First-principles data

At the rev-vdW-DF2//r2SCAN+rVV10 level, (cyclopentadienyl)tris(dimethylamido)hafnium adsorbed on F-terminated amorphous SiO2 (4.1 F nm⁻²) (slab cell with a surface area of 1.45 nm²) (remark: not checked against measurements; one patch of a glass that a learned potential made; the slab has a lower form) shows a molecular adsorption energy (negative if bound) of -0.68 eV.